- ZnSiN$_{2}$ [P3m1, #156]: GGA-PBEsol mean atomic volume 10.4 A^3/atom
- HfS2 [R-3m]: rVV10 lowest optical phonon frequency at Γ (imaginary shown as negative) 134.6 1/cm